DFT results

Task: estimate the r²SCAN+rVV10 result for the (011) surface of Ag2CdSnSe2S2 (space group P21).
Answer: surface energy 0.5 J/m²

Task: estimate the DFT (r2SCAN) result for a (010) slab of Cr₂P (dichromium phosphide) (space group #11).
Answer: surface energy 1.2 J/m²

Q: What does DFT (r2SCAN) give for a (10-10) slab of Ta₂O₅ (tantalum pentoxide) (space group #194)?
A: The surface energy is 0.6 J/m².

Task: estimate the DFT (r2SCAN) result for AlPt₈Pd₄Ni(113) surface (space group #38).
Answer: surface energy 1.9 J/m²

Task: estimate the DFT (r2SCAN) result for NiTaB(112) surface (space group #62) (non-spin-polarized).
Answer: surface energy 3.3 J/m²

Q: What does DFT (r2SCAN) give for BeNaAsO₄(100) surface (space group #82)?
A: The surface energy is 0.8 J/m².

Q: What does DFT (r2SCAN) give for Sn₃TiCs₁₂Te₁₂(1-10) surface (space group #1)?
A: The surface energy is 0.2 J/m².

Q: What does DFT (r2SCAN) give for NiAs₂O₆(0001) surface (space group #162)?
A: The surface energy is 0.9 J/m².

Task: estimate the r²SCAN+rVV10 result for the (110) surface of Th2HgTe (space group Fm-3m).
Answer: surface energy 0.9 J/m²

Q: What does r²SCAN+rVV10 give for Ba₅K₂F₁₂(0001) surface (space group #166)?
A: The surface energy is 0.2 J/m².

Task: estimate the DFT (r2SCAN) result for Co₃W₂Si Laves phase(20-23) surface.
Answer: surface energy 3.1 J/m²

Task: estimate the DFT (r2SCAN) result for the (001) surface of MgZn7Sc4Ti8Ta4O40 (space group P2).
Answer: surface energy 0.9 J/m²

Q: What does DFT (r2SCAN) give for AlPtPd₂Fe₂(001) surface (space group #10)?
A: The surface energy is 1.6 J/m².

Task: estimate the DFT (r2SCAN) result for GaIrSr₂(001) surface (space group #38).
Answer: surface energy 0.4 J/m²

Task: estimate the DFT (r2SCAN) result for zinc-blende boron arsenide(211) surface (remark: may be polar).
Answer: surface energy 1.9 J/m²

Q: What does r²SCAN+rVV10 give for SnMgCu₂Te₄(110) surface (space group #121) (remark: may be polar)?
A: The surface energy is 0.5 J/m².